With DFT (r2SCAN), we obtain for Cs3Na3H4F2 [Amm2] an average distance d_avg from Na to the 6 nearest atoms of 2.764 angstrom.